Simulation summary

Within GGA-PBEsol, K2Li2ZrSe4 in C222 is found to have an incompressibility of 17 GPa.
Cu2MgSiS3Te in Cm was studied in PET-OMat-S (machine-learned potential), where its incompressibility equals 65 GPa.
Ga3AlSb2As2 in Pmm2 was studied in PET-MAD-S 1.6 (machine-learned potential), where its incompressibility equals 57 GPa.
Mg6AgSn in P4/mmm was studied in HSE06, where its incompressibility equals 46 GPa.
Within GGA-PBEsol, Ag2Ga2SeTe3 in C2 is found to have an incompressibility of 51 GPa.
Within GGA-PBEsol, MgPt2Zn3 in P6/mmm is found to have an incompressibility of 132 GPa.
Within r²SCAN, RuCuAl2 in Fm-3m is found to have an incompressibility of 179 GPa.
Ca2MgS3 in Immm was studied in GGA-PBEsol, where its incompressibility equals 66 GPa.
Within MACE-MPA-0 (machine-learned potential), Ag2Bi2SeTe3 in C2/m is found to have an incompressibility of 34 GPa.
AgRhPdZn in F-43m was studied in LDA, where its incompressibility equals 193 GPa.
HfCdGa2 in P4/mmm was studied in HSE06, where its incompressibility equals 100 GPa.
Pb2AlTaO6 in Fm-3m was studied in GAM, where its incompressibility equals 162 GPa.